First-principles data

Calculations on β-LiAl with MS2 yield an electronic DOS in a window of about ±0.4 eV centered on the Fermi energy of 0.121 states/eV per atom. With PET-OMAD-S (machine-learned potential), we obtain for the (11-20) trigonal BaSi<sub>2</sub> surface in P-3m1 (8.2 Å thin film) a γ<sub>surf</sub> of 0.54 J/m^2. Calculations on the (001) tetragonal TiNbN<sub>2</sub> surface in I4<sub>1</sub>/amd (6.4 Å thin film) with optB86b-vdW yield an electronic DOS in a window of about ±0.2 eV centered on the Fermi energy of 0.523 states/eV per atom. With MACE-MPA-0+D3(BJ) (machine-learned potential), we obtain for a neutral Zr-on-Hf antisite (Zr<sub>Hf</sub>) in trigonal HfZr<sub>2</sub>S<sub>6</sub> in P-3m1 (vs. pure elements, 36 atoms/cell) a ΔE<sub>f</sub> of 0.20 eV. Calculations on hexagonal Hf<sub>4</sub>Zr<sub>3</sub>Al in P-6m2 with SevenNet-0 (machine-learned potential) yield an E<sub>f</sub> of -0.11 eV atom⁻¹. With PET-OMAD-S (machine-learned potential), we obtain for orthorhombic Si<sub>2</sub>C in C222<sub>1</sub> an E<sub>f</sub> of 0.33 eV atom⁻¹. Calculations on a neutral interstitial Li atom (Li<sub>i</sub>) in monoclinic Sc<sub>3</sub>In<sub>2</sub>N<sub>5</sub> in C2/m (30-atom simulation cell) with DFT-PBEsol yield a largest displacement of a host atom of 0.257 angstrom. With DFT-PBE, we obtain for a sheet of MoReS4 in Pmmn (4 layers) a WF of 4.25 eV. With DFT-r2SCAN, we obtain for hexagonal SiSbAsO<sub>7</sub> in P6<sub>3</sub> a density ρ of 4.058 g cm⁻³, an avg. NN distance r<sub>NN</sub> of 1.740 angstrom, a length of lattice vector a of 4.943 angstrom, a c lattice constant of 13.02 angstrom, an average distance d<sub>avg</sub> from Sb to the 4 nearest atoms of 1.865 angstrom and an average distance d<sub>avg</sub> from As to the 4 nearest atoms of 1.699 angstrom. Calculations on Nb2MoCN2 in P-6m2, #187 with MACE-MPA-0 (machine-learned potential) yield a stiffness matrix element C44 of 68.52 GPa, a Voigt-Reuss-Hill Poisson ratio ν<sub>VRH</sub> of 0.353, a v<sub>L</sub> (polycrystal) of 7.540 km s⁻¹, a transverse wave speed c<sub>T</sub> in a polycrystalline solid of 3.593 km s⁻¹ and a θ<sub>D</sub> from elastic constants of 543.2 K. With DFT-PBEsol, we obtain for the (100) orthorhombic AgCuS surface in Cmcm (3.9 Å thin film) an avg. NN distance r<sub>NN</sub> of 2.223 angstrom, a film thickness measured between the outermost atomic centers of 3.040 angstrom and a shortest interatomic contact of 2.156 angstrom. With HSE06@PBE, we obtain for rhombohedral YAlO<sub>3</sub> in R-3c a computed smallest direct gap of 7.006 eV.